When InOsO4 in P21/c is calculated with r2SCAN, the formation energy is -1.41 eV per atom.

When calcium zirconium selenide in #63 is calculated with r2SCAN+rVV10, the formation energy is -1.82 eV per atom.

When RhVOF$_4$ in #9 is calculated with r2SCAN+U, the formation energy is -2.32 eV per atom.

We ran r2SCAN+rVV10 on Bi$_2$HgSe$_4$ in #166 and found that its formation energy is -0.36 eV per atom.

When Li$_3$B$_4$O$_6$N in #9 is calculated with r2SCAN, the formation energy is -2.28 eV per atom.

When RbTiCdAs$_2$ in #74 is calculated with r2SCAN, the formation energy is -0.66 eV per atom.

We ran r2SCAN+rVV10 on Au4Bi2S in Cmmm and found that its formation energy is -0.08 eV per atom.

We ran r2SCAN+rVV10 on BiScO$_2$ in #2 and found that its formation energy is -2.64 eV per atom.

When Sc3N in R3m is calculated with r2SCAN, the formation energy is -1.08 eV per atom.

When Mn$_2$VS$_4$ in #10 is calculated with r2SCAN+rVV10, the formation energy is -1.08 eV per atom.

We ran r2SCAN+rVV10 on Ta$_4$SnAs$_5$ in #12 and found that its formation energy is -0.50 eV per atom.

When Cu$_3$IrO$_5$ in #2 is calculated with r2SCAN, the formation energy is -0.75 eV per atom.

When ScTaO$_3$S in #12 is calculated with r2SCAN+rVV10, the formation energy is -2.97 eV per atom.

We ran r2SCAN on SrPtS$_2$ in #63 and found that its formation energy is -1.34 eV per atom.

We ran r2SCAN+rVV10 on ZnRh2SiS6 in P-31c and found that its formation energy is -0.67 eV per atom.

We ran HSE06 on Bi$_2$CuGaO$_6$ in #146 and found that its formation energy is -1.05 eV per atom.